DFT results

At the HISS level, a (010)-oriented MgIn₃Sn₂ surface [Cmmm, orthorhombic] (21.4 Å thick film) shows a work function of 4.22 eV.
According to r²SCAN, the (100) surface of SrCo2N2 [I4/mcm] (12.0 Å film) has a work function of 3.26 eV.
At the r2SCAN+D3(BJ)-ATM level, MgMoO4 [C2/c] (remark: doubtful) shows a hole mass (harmonic mean over directions) of 1.452 m_e.
At the PET-OMat-S (machine-learned potential) level, VWSn [I4/mmm] shows a formation energy of -0.01 eV/atom.
At the mBEEF level, ZrTi₂Al₅ [C2/m, monoclinic] shows a density of states within about 0.4 eV of the Fermi level of 0.473 states/eV per atom.
According to PET-OMAD-S (machine-learned potential), ScTi₂NbC₄ [Imma, orthorhombic] has a volume of 10.7 Å³/atom.
According to HSE06, a (010) film of Ag5Cu (about 8 Å thick ({11-20} on the underlying hexagonal axes), with Au for the outermost Ag) has a work function of 4.68 eV.
At the HSE06 level, a (010)-oriented ordered Ge₀.₇₅Si₀.₂₅ surface [Pmm2, orthorhombic] (6.5-Å-thick slab passivated with hydrogen) shows a theoretical smallest direct gap of 1.510 eV.
According to HSE06, Br substituting for S (site 1 of 3) in BaCaGeS4 [P21/m] (1 in 16) has a theoretical widest gap near the Fermi level of 1.277 eV, a theoretical gap between filled and empty levels of 1.277 eV, a net spin moment of the cell of 1 μB and a largest spin moment on one atom of 0.216 μB.
At the optB88-vdW level, AgZnInSe₃ [Cm, monoclinic] (remark: doubtful: it includes the strain energy of another functional's geometry) shows a formation energy of -0.48 eV/atom.
At the MS-B86bl level, the Sb_Nb defect in Ta₄NbCN₄ [P3m1, trigonal] (substituted fraction x = 1/4) (remark: doubtful: it includes the strain energy of another functional's geometry) shows a substitution energy of 5.01 eV.
According to r²SCAN, the neutral V_Cd defect in Cd₂HgS₂Te [Imm2, orthorhombic] (30-atom supercell) has a mean outward shift of the defect site's first shell of neighbours of -0.136 Å and a largest shift of a host atom of 0.379 Å.
According to rev-vdW-DF2, the neutral Fe_Sn defect in TaMnFeSn [F4̄3m, cubic] (32-atom supercell) has a net spin moment of the cell of 3.996 μB and a largest spin moment on one atom of 2.619 μB.
According to optPBE-vdW, Ge2Si5C5Sn2 [R3m] has a density of states within about 0.4 eV of the Fermi level of 0.133 states/eV per atom.
At the EAM (force field) level, Mg₅Ni [P4/mmm, tetragonal] (remark: doubtful: it relaxed to a cell whose proportions differ from the given one's by over 8%) shows an elastic constant C44 of 28.17 GPa, a Poisson's ratio (Hill average) of 0.311, a longitudinal speed of sound in a polycrystal of 5.473 km/s, a transverse speed of sound in a polycrystal of 2.868 km/s and an elastic Debye temperature of 347.5 K.
According to PBEsol, a (010)-oriented Cs₅H₄Br surface [C2/m, monoclinic] (9.1 Å thick film) has a theoretical band gap of 2.36 eV.
According to PBEsol, a (112̄0)-oriented Ta₂VO₆ surface [P3̄1m, trigonal] (5.2 Å thick film) has a surface energy of 1.24 J/m2.
According to r²SCAN, a (010)-oriented V₄Pd surface [Fmmm, orthorhombic] (6.4 Å thick film) has a work function of 4.93 eV.
According to HSE03, an isolated sheet of monoclinic vanadium ditelluride (1-layer) has a magnetic moment of 0.52 μB/atom.
According to LDA, a thin (0001)-oriented layer of Ca (calcium) (~13 Å thick, outermost Ca replaced by Cd) has a density of states within about 0.2 eV of the Fermi level of 1.008 states/eV per atom.
At the r²SCAN level, the Al_Zn defect (site 4 of 5) in CdZn₅O₆ [Pm, monoclinic] (substituted fraction x = 1/10) shows a substitution energy of -3.24 eV.
According to r²SCAN, a (100)-oriented LaNiCuSi₂ surface [P4/nmm, tetragonal] (4.1 Å thick film) has a work function of 2.82 eV.
At the mBEEF level, the Ta_Y defect in Y₂Al₃Si₂ [C2/m, monoclinic] (substituted fraction x = 1/8) shows a density of states within about 0.4 eV of the Fermi level of 0.274 states/eV per atom.
According to PBEsol, BaAg₂Bi₂ [P2₁/m, monoclinic] has a formation energy of -0.43 eV/atom.